Simulation summary

## a-GaZnO (Ga:Zn = 1:5), Zn atom (bonded to 4 O; 2.96 Å from the defect) at interstitial H (charge -1; as H on metal; nearest metals Zn at 1.7 Å, Zn at 1.8 Å, Zn at 2.9 Å, Zn at 3.0 Å and Ga at 3.1 Å)
r²SCAN results
remark: not checked against measurements; a learned potential made the glass; usually not the lowest form at this charge; without the cell's charged background, about 0.2 eV higher per unit of positive charge; with the core hole its sign may differ
initial-state contribution to the Zn 1s binding energy shift from the average over Zn atoms in the defect-free film: -0.01 eV
Zn 1s binding energy shift in the initial-state approximation, relative to the same atom without the defect: -0.17 eV